{"compound": "gaseous CuCl", "system": "name: copper monochloride", "method": "binary-encounter-Bethe (BEB) theory on Hartree-Fock orbitals with an ωB97M-V threshold", "remark": "not checked against measurements; Hartree-Fock's electronic state may differ from DFT's", "electron-impact total ionization cross section (TICS) at 100 eV [Å²]": 6.70, "electron-impact total ionization cross section (TICS) at 200 eV [Å²]": 5.76, "electron-impact total ionization cross section (TICS) at 500 eV [Å²]": 3.77, "electron-impact total ionization cross section (TICS) at 1000 eV [Å²]": 2.43}
{"compound": "H-passivated Si(100)-2×1 with each dimer atom bonded to one H", "system": "reaction SiH2I2 → SiH2I* + I* (opening one of the surface's Si-Si bonds), 1.18 nm² cell", "method": "r²SCAN+rVV10", "remark": "not checked against measurements", "reaction energy from the separated reactants to the adsorbed products [eV]": -0.30}
{"compound": "reaction Al(hfac)(CH3)2* → Al(CH3)2* + hfac* on Ru(0001)", "system": "hfac: hexafluoroacetylacetonate", "method": "r²SCAN+rVV10//rev-vdW-DF2", "remark": "this method puts whole depositions too far uphill", "reaction energy with each species adsorbed separately [eV]": 0.86}
{"compound": "amorphous In-Ga-Zn oxide (In:Ga:Zn = 2:1:1)", "system": "O atom (bonded to 1 In and 2 Ga at 1.83 to 2.10 Å), defect-free, quenched sample 3", "method": "HSE06 on r²SCAN geometries", "remark": "such values missed their lab check; a learned potential made the glass", "C_Q(¹⁷O) [MHz]": 5.31}